DFT results

TASK gives a near-interface V_O–H defect in the m-HfO$_2$(001)/a-SiO$_2$ stack (d = 0.2 Å from interface 1 into m-HfO$_2$) (remark: one site in one model; the defect moves or rebonds away from this site; includes a wider rearrangement of the stack; its depth differs with its charge; the same calculation in HSE06 missed its lab check) an E$_t$ − E$_V$ (+1/-1, m-HfO$_2$) of 4.50 eV.